DFT results

| Formula | System | Method | Remark | Donor level (1+/0) above Ev [eV] | Donor level (1+/0) below Ec [eV] |
|---|---|---|---|---|---|
| monoclinic gallia | pair made of an aluminum dopant on a gallium site and a gallium monovacancy | DFT-HSE06 | Al_Ga–v_Ga(+1) can rearrange into a lower defect; Al_Ga–v_Ga can rearrange into a lower defect | 0.90 | 3.28 |